## HZO (HfZrO4) (Pc), Rh atom occupying a Hf lattice site, spin-polarized, total moment 1 μB at charge state -4 and 0 μB at charge state -5, not the lowest-energy structure but a metastable one at charge state -4
HISS results
remark: it has rearranged away from the named sites; one charge is never the lowest (negative U); the host also self-traps holes; such values missed their lab check
emission width at 0 K (hole capture at charge -5): 0.50 eV

## aqueous conversion of [Ti(H3SiO4)2(OH)3(H2O)]⁻ (octahedral, singlet, ligand bound by 2 O, protonated at O ×6) to [Ti(H3SiO4)2(OH)3]⁻ (trigonal bipyramidal, singlet, ligand bound by 2 O, protonated at O ×6), balanced by liquid water; ligand, in any protonation state: silicate
r²SCAN-D4/SMD//B3LYP-D4 with no outer waters results
remark: not checked against measurements
standard Gibbs energy change at 25 °C: -6.4 kJ/mol

## amorphous In-Zn oxide (In:Zn = 1:5), O atom (bonded to 1 In and 3 Zn; 3.16 Å from the defect) at an O vacancy (charge 0; the missing O was bonded to 1 In and 3 Zn; nearest metals Zn at 1.7 Å, Zn at 1.9 Å, Zn at 2.0 Å, In at 2.6 Å and Zn at 3.1 Å)
DFT (r2SCAN) results
remark: such values missed their lab check; a learned potential made the glass; it may ionize in a larger cell
quadrupole coupling C_Q of ¹⁷O: 2.38 MHz
field-gradient asymmetry η: 0.76

## 4H-SiC (P63mc), Be on Si's site next to Sc on Si's site, 4H polytype, charge 0, spin 1/2, on the quasi-cubic site of Si and the quasi-cubic site of Si, about C1 symmetry, nucleus: Be with 4 C at 1.76 to 1.91 Å, part of the defect, 1.91 Å from the atom with the most spin
DD-PBE0 on HSE06 geometries results
remark: the sign means little, as η is near 1
quadrupole coupling eQVzz/h of ⁹Be: 1.46 MHz

## reaction between adsorbed H2O and one oxygen adatom to yield 2 surface-bound OH species on the Hf/N-terminated (100) face of HfN
rev-vdW-DF2 results
O-H distance in the transition state (breaking bond): 0.98 Å
H-O distance in the transition state (forming bond): 3.53 Å
magnitude of the transition state's imaginary frequency (rigid slab): 85 cm-1
net Bader charge on the adsorbate in the transition state: -1.20 e
zero-point correction to the forward barrier: 0.00 eV

## cubic cadmium telluride (CdTe) (F-43m), tensile loading in the [221] direction, uniaxial stress state
DFT (r2SCAN) results
Young's modulus (at small strain): 46 GPa

## alpha-alumina (R-3c), pair made of interstitial Cu and a La atom occupying an Al lattice site, charge +3, spin 1, about C1 symmetry, nucleus: O with 1 Cu at 1.91 Å and 4 Al at 1.95 to 2.11 Å, 1.91 Å from the atom with the most spin
hybrid DFT (HSE06) results
net p spin on the atom (in its PAW sphere): 0.147 electrons

## rutile TiO2 with 2 Sc for Ti and 1 O vacancy in 8 formula units, lowest arrangement found, (101) film clamped to the lattice of MoO2, space group P1
DFT (PBEsol) results
remark: not checked against measurements; the film keeps a shear from its dopants' order
strain imposed on the film's plane through the basal lattice constant (positive if tensile): 4.28 %
strain imposed on the film's plane through lattice constant c (positive if tensile): -8.86 %

## CO-precovered Mo(110) (7.1 CO per nm²) with adsorbed CH2OH, slab cell with a surface area of 1.12 nm²
optB88-vdW//rev-vdW-DF2 results
remark: the same calculation in rev-vdW-DF2 missed its lab check on clean surfaces
formation energy (against CH4(g), H2O(g) and H2(g)): 0.49 eV
change in adsorption energy from the clean surface (positive if weaker): 0.01 eV

## amorphous In-Ga oxide (In:Ga = 1:1), O atom (bonded to 2 In and 1 Ga; 3.06 Å from the defect) at an O vacancy (charge +2; the missing O was bonded to 3 Ga; nearest metals Ga at 2.0 Å, Ga at 2.2 Å, Ga at 2.3 Å, Ga at 3.2 Å and In at 3.5 Å)
DFT (r2SCAN) results
remark: such values missed their lab check; a learned potential made the glass
quadrupole coupling C_Q of ¹⁷O: 4.43 MHz
field-gradient asymmetry η: 0.57

## In-Zn-O in the amorphous phase (In:Zn at. ratio 1:1), In atom (bonded to 6 O; 3.81 Å from the defect) at interstitial H (charge -1; as H on metal; nearest metals Zn at 1.6 Å, In at 2.0 Å, Zn at 2.4 Å, Zn at 2.7 Å and Zn at 3.1 Å)
DFT (r2SCAN) results
remark: such values missed their lab check, which had only other elements; a learned potential made the glass; usually not the lowest form at this charge; includes a lasting rearrangement of the glass
quadrupole coupling C_Q of ¹¹⁵In: -79 MHz
field-gradient asymmetry η: 0.79

## CoCl2 on Si-terminated CoSi2(111) with 9.0 Cl atoms per nm² preadsorbed, slab cell with a surface area of 1.12 nm²
rev-vdW-DF2 results
remark: this method missed its lab check on clean surfaces; the surface itself rearranges; the layer rearranges into a higher form than its reference, and a lower one may exist; an adsorbed state may be short-lived; may include a further rebuilding of the surface
adsorption energy (negative if bound): -0.99 eV
change in adsorption energy from the clean surface (positive if weaker): 2.56 eV

## PtAl2 (Fm-3m), fluorite-type structure, in tension along [210], other stresses relaxed
DFT (PBEsol) results
remark: past the first instability in r2SCAN
true tensile stress (at 10% tensile strain): 10.6 GPa
true tensile stress (at 12.5% tensile strain): 12.8 GPa
true tensile stress (at 15% tensile strain): 15.2 GPa
true tensile stress (at 17.5% tensile strain): 17.7 GPa
true tensile stress (at 20% tensile strain): 20.1 GPa
true tensile stress (at 22.5% tensile strain): 22.1 GPa

## a free-standing (110) film of 2 cation layers cut from α-PbO2-type (Pbcn) SnO2, indexed on a 4.7 × 5.7 × 5.2 Å cell, bare
PBEsol on r²SCAN+rVV10 geometries results
remark: not checked against measurements
surface energy (mean of both faces): 1.27 J/m²
energy relative to the bulk rutile (P42/mnm) phase: 813.0 meV per cation
energy of the crystal that it was cut from relative to the bulk rutile (P42/mnm) phase: 42.4 meV per cation
magnitude of the difference between its faces' vacuum levels: 0.00 eV

## coherent rutile TiO2/GeO2 multilayer with periodic (101) stacking, 1/3 cation-layer period, stress-free, P21/c symmetry, axes of the parent rutile cell
DFT (LDA) results
remark: the same calculation in r2SCAN+rVV10 missed its lab check; undoped rutile TiO2 comes out much too soft
soft-mode frequency along a: 63 cm-1
soft-mode frequency along b: 60 cm-1
soft-mode frequency along c: 63 cm-1
soft-mode share of the ionic permittivity along a: 0.78
soft-mode share of the ionic permittivity along b: 0.84
soft-mode share of the ionic permittivity along c: 0.54

## amorphous Ga-Zn oxide (Ga:Zn = 1:1), O atom (bonded to 2 Ga and 1 Zn; 3.26 Å from the defect) at an O vacancy (charge 0; the missing O was bonded to 2 Ga and 1 Zn; nearest metals Ga at 1.4 Å, Zn at 1.9 Å, Ga at 2.0 Å, Ga at 3.3 Å and Ga at 3.4 Å)
DFT (r2SCAN) results
remark: such values missed their lab check; a learned potential made the glass
quadrupole coupling C_Q of ¹⁷O: 5.01 MHz
field-gradient asymmetry η: 0.30

## gas-phase dissociative electron attachment e⁻ + TeCl(OSiMe3) → TeCl⁻ + OSiMe3
B2GP-PLYP-D3(BJ)//ωB97X-D3(BJ) results
remark: not checked against measurements
thermochemical threshold energy at 0 K: 0.66 eV

## Br/GaAs(110) with 1.5 Br atoms nm⁻² adsorbed on the originally clean surface, reaction Br(g) → Br(surface), 1.35 nm² slab cell
RPBE//r²SCAN+rVV10 results
remark: r2SCAN+rVV10 missed its lab check on metals
mean reaction energy (from zero up to this coverage): -2.12 eV

## rutile TiO2 (P42/mnm), vanadium (V, which isn't a vacancy) on Ti's site, charge 0, spin 1/2, about C2v symmetry, nucleus: O with 1 V at 1.73 Å and 2 Ti at 2.11 to 2.12 Å, 1.73 Å from the atom with the most spin
PBEsol on HSE06 geometries results
remark: its structure isn't quite that of the measured centre
isotropic ¹⁷O hyperfine coupling a: 5.29 MHz
axial ¹⁷O hyperfine coupling b (A∥ = a + 2b): 2.34 MHz
quadrupole coupling eQVzz/h of ¹⁷O: 0.66 MHz
net spin on the atom (in its Voronoi cell): -0.041 electrons

## bare TiN (100) substrate, surface Ti atom (bonded to 5 N, and to S of the adsorbate; 0.4 Å above the adsorbate-free surface's top heavy atom) beside adsorbed atomic S, coverage 0.86 × 10¹⁴ cm⁻²
r²SCAN+rVV10 results
remark: a bond of the surface opens
shortest bond length Ti-N: 2.17 Å
longest bond length Ti-N: 2.55 Å
bond length Ti-S (to the adsorbate): 2.14 Å

## In-Zn-O in the amorphous phase (In:Zn at. ratio 5:1), O atom (bonded to 4 In; 3.64 Å from the defect) at interstitial H (charge -1; as a hydroxyl; nearest metals Zn at 2.4 Å, In at 2.6 Å, In at 2.9 Å, In at 3.0 Å and In at 3.0 Å)
HSE06 on r²SCAN geometries results
remark: such values missed their lab check; a learned potential made the glass; the structure isn't a minimum in HSE06; it may ionize in a larger cell; metals trap two of the electrons, and in HSE06 such forms are almost never as stable as charge +1; includes a lasting rearrangement of the glass
quadrupole coupling C_Q of ¹⁷O: 0.97 MHz

## O-vacancy defect near the Hf0.5Zr0.5O2(100) (orthorhombic)/Al2O3 (amorphous) interface, 5.1 Å into the amorphous Al2O3 from interface 1, total charge +1, reaction: H in the O vacancy → the vacancy + H on a nearby anion
hybrid DFT (HSE06) results
remark: one path at one site in one model; an end point may not be fully relaxed; not checked against measurements
forward barrier: 3.00 eV
reverse barrier: 0.31 eV
reaction energy (final less initial state): 2.69 eV

## cubic hafnium carbide (HfC) (Fm-3m), Sb diffusion by exchange with a vacancy, replacing hafnium, with a hafnium-site vacancy as its partner
RPBE on r²SCAN geometries results
remark: not checked against measurements; a lower path may be missing; activation energies built on it missed their lab check
migration barrier (in all three dimensions): 5.31 eV
top of the highest hop in which the guest moves (above the lowest guest-vacancy pair): 2.82 eV

## a-Hf2Si2O5N2, reaction Hf-O + H2 → Hf-H + H-O of one molecule with one Hf-O bond, lowest identified by screening such bonds
PBE0-D3(BJ) on r²SCAN+rVV10 geometries results
remark: barely checked against measurements; a learned potential made the glass; probably about 0.2 eV too low, to judge by coupled cluster on molecules; the search is unsure in glasses with a metal; the attacked bond doesn't fully break; a higher saddle may lie on the way
transition-state energy (relative to the free gas and the empty glass): 0.68 eV

## clean (001) face of HfO2 in the monoclinic phase, C atom (bonded to 3 H and Ga, and to Hf of the surface) of intact adsorbed GaMe3, coverage 0.95 × 10¹⁴ cm⁻²
r²SCAN ΔSCF on r²SCAN+rVV10 geometries results
remark: not checked against measurements; the surface is metastable, as it has a lower form
core-level C 1s binding-energy shift (relative to C bonded to 3 H and Ga in gaseous GaMe3): -0.61 eV
initial-state part of the C 1s shift (relative to C bonded to 3 H and Ga in gaseous GaMe3): 0.93 eV
final-state (screening) part of the C 1s shift (relative to C bonded to 3 H and Ga in gaseous GaMe3): -1.54 eV

## β-Si3N4(0001) (F: 6.0 nm⁻², NH: 6.0 nm⁻²), etch step (*N)2SiF2 + HF(g) + HF(g) → (*N)SiF3 + *NH + HF(g) (HF breaking the Si-N back bond, with a second HF as the proton's relay; once the site has reacted with 1 HF; the site also has a dative bond to *NH2), A_cell = 1.50 nm²
HSE06-D3(BJ)//r²SCAN+rVV10 results
remark: r2SCAN+rVV10 missed its lab check on barriers; a higher saddle may lie on the way; a lower path may exist
activation barrier (from the adsorbed state): 1.69 eV
transition-state energy (relative to the separated reactants): 0.67 eV

## substitutional N on an O site near the amorphous HfO2/amorphous InGa3Zn2O8 interface, within a-HfO2, 1.1 Å beyond interface 1, first shell of 3 Hf
hybrid DFT (HSE06) results
remark: one site in one model
net spin moment (charge state +2): 1 μB
length of the N atom's shortest bond, to O (charge state +2): 1.348 Å
intrinsic atomic orbital (IAO) charge of the N atom (charge state +2): -0.38 e
largest Hirshfeld spin of one atom, on N (charge state +2): 0.60 μB

## uncoated NiAl(110) substrate, ordered monolayer of the thiol C8H18S (R-SH → RS* + ½ H2, R = octyl), 2-molecule cell, 3.46 molecules/nm²
rev-vdW-DF2 results
remark: this kind of calculation missed its lab check; such changes were mostly too negative
change in work function on coating: -1.07 eV

## shorted MIM structure with VN(001) plates and a (001)-oriented P4mm BaTiO3 insulator, 16 cation planes thick, ending in TiO2 below and BaO above, rock-salt VN strained to fit the film, abrupt single-domain model, polarized away from the top interface, planes counted from the interface that the polarization points away from
r²SCAN+rVV10 results
remark: not checked against measurements
out-of-plane polar cation-anion offset in cation plane 1: 0.57 Å
out-of-plane polar cation-anion offset in cation plane 2: 0.26 Å
out-of-plane polar cation-anion offset in cation plane 3: 0.21 Å
out-of-plane polar cation-anion offset in cation plane 4: 0.20 Å
out-of-plane polar cation-anion offset in cation plane 5: 0.16 Å
out-of-plane polar cation-anion offset in cation plane 6: 0.17 Å

## zinc-blende ZnS (F-43m), Ag on Zn's site next to Na on Zn's site, in its lowest form at each charge
DD-r²SCAN results
remark: not checked against measurements
relaxation volume (charge -1, Fermi level at the valence band top): 18.2 Å³
relaxation volume (charge -1, Fermi level at the conduction band bottom): 8.4 Å³
slope of the formation energy with tensile biaxial strain in the (001) plane (charge -1, Fermi level at the valence band top, minimum over orientations): -89 meV/%
slope of the formation energy with tensile biaxial strain in the (001) plane (charge -1, Fermi level at the valence band top, maximum over orientations): -41 meV/%
slope of the formation energy with tensile strain under uniaxial stress along [110] (charge -1, Fermi level at the valence band top, minimum over orientations): -54 meV/%
slope of the formation energy with tensile strain under uniaxial stress along [110] (charge -1, Fermi level at the valence band top, maximum over orientations): 5 meV/%

## the aqueous cleavage of the Ge-Si bond of Ge(OH)F2-SiH3 (a cluster model of SiGe) by HF, 3 further explicit waters, etchant at 1 mol/L, associative path
LC-ωPBE-D3(BJ)/SMD//B3LYP-D4 results
remark: this method missed its lab check; ωB97M-V's barriers for Ge and SiGe are far above those from measured etch rates
Gibbs energy barrier at 25 °C (largest rise from the reactants or any minimum reached first): 194.6 kJ/mol
log10 of the Eyring rate per bond in s⁻¹ (25 °C, 1 mol/L of etchant): -21.3

## isolated Sr atom on defective free-standing ML InSe (one V_Se, upper face)
rev-vdW-DF2 on r²SCAN+rVV10 geometries results
remark: the same calculation in r2SCAN+rVV10 missed its lab check; a lower state that displaces an atom of the sheet isn't counted
binding energy (at its deepest site, against the free atom, positive if bound): 2.91 eV
energy relative to an adatom on the pristine sheet (at its deepest site): -1.29 eV